Calculated properties

At the LAK on r2SCAN geometries level, an O atom (bonded to 2 In and 2 Ga at 1.90 to 2.30 Å) in a-InGaZnO4 model prepared by cooling at 270 K/ps (no defects, quench #1) (remark: such values missed their lab check; a learned potential made the glass) shows a nuclear quadrupole coupling constant C_Q of ¹⁷O of 1.05 MHz.